DFT results

crystal & space group & method & ⟨m_h*⟩ [m₀] \\
\hline
Cs2CuPdI5 & Pmm2 & r²SCAN+rVV10, averaged at 300 K & 1.76 \\